Computed values

1. MgLaPt2Al2 [P-3m1, #164]: mBEEF energy of formation -1.1 eV per atom
2. Zr4PtAg [P4/mmm, #123]: MACE-MPA-0 (machine-learned potential) energy of formation -0.4 eV per atom